{"formula": "(1 1 1)-oriented fluorite-type LuH₂ surface", "case": "8.7-Å-thick slab", "xc": "r2SCAN+D3(BJ)", "remark": "doubtful: it includes the strain energy of another functional's geometry", "surface energy [J/m²]": 1.13}
{"formula": "Cd₃MgS₄", "sg": "R3m, #160", "case": "Au(Mg), site fraction 1/4", "xc": "GGA-PBE", "remark": "doubtful: the moment doesn't fit the electron count, so bands are partly filled on this k-mesh", "net spin moment of the cell [μB]": 0.815, "largest spin moment on one atom [μB]": 0.235}
{"formula": "(0 1 0)-oriented Ga₄PAs₃ surface", "sg": "Cm, #8", "case": "8.0-Å-thick slab", "xc": "GGA-PBEsol", "ionization energy [eV]": 5.09}
{"formula": "(1 0 0)-oriented VTiO₄ surface", "sg": "I4̄m2, #119", "case": "7.5-Å-thick slab", "xc": "DFT-LDA", "work function [eV]": 5.00}
{"formula": "MgZnGe2O6", "sg": "R3", "case": "neutral Mg vacancy, 40-atom cell", "xc": "GGA-PBE", "net spin moment of the cell [μB]": 2, "largest spin moment on one atom [μB]": 0.157}
{"formula": "LuNbO4", "sg": "P2/c", "case": "neutral Nb vacancy, 24-atom cell, from the pure elements", "xc": "MACE-MPA-0 (machine-learned potential)", "formation energy [eV]": 16.24}
{"formula": "InSc₄Gd₃O₁₂", "sg": "P3m1, #156", "xc": "GGA-PBE", "magnetic moment [μB per atom]": 1.05}
{"formula": "(1 1 1)-oriented CdMg₃ surface", "sg": "Pm3̄m, #221", "case": "5.0-Å-thick slab", "xc": "DFT-LDA", "surface energy [J/m²]": 0.66}
{"formula": "AlScGaBN₄", "sg": "Aem2, #39", "xc": "MACE-MPA-0 (machine-learned potential)", "formation energy [eV per atom]": -0.99}
{"formula": "InScYN₃", "case": "(010)-oriented film, film thickness ~7 Å, plane indexed on the ordered lattice, Al replacing the outermost Y atoms", "xc": "r²SCAN", "ionization energy [eV]": 4.80}
{"formula": "Sn7Si", "sg": "I-42m", "xc": "GGA-PBEsol", "density of states within about 0.4 eV of the Fermi level [states/eV per atom]": 0.460}
{"formula": "(112̄0)-oriented hexagonal WN surface", "sg": "P6̄m2, #187", "case": "10.0-Å-thick slab", "xc": "PW91", "density of states within about 0.2 eV of the Fermi level [states/eV per atom]": 0.457}
{"formula": "AlInP₂", "case": "(112̄0)-oriented film, ~8 Å thick ({110} of the parent cubic lattice)", "xc": "optB88-vdW", "electron affinity [eV]": 4.21}
{"formula": "SnSi₂CGe₂", "sg": "Imm2, #44", "case": "neutral V(Si) (next to 4 Ge), simulation box of 30 atoms", "xc": "DFT-LDA", "density of states within about 0.4 eV of the Fermi level [states/eV per atom]": 0.177}
{"formula": "TiZrHf₂O₈", "sg": "C222, #21", "xc": "GGA-PBEsol", "energy of mixing from HfTiO4 and HfZrO4 in the I-4m2 structure [meV/atom]": 4.342}
{"formula": "TiSe", "sg": "Pnma, #62", "xc": "GGA-PBEsol", "remark": "doubtful: the cells may differ in a second way, such as a distortion that only some of them made, so their differences needn't come from the stated change", "density of states within about 0.2 eV of the Fermi level [states/eV per atom]": 0.543}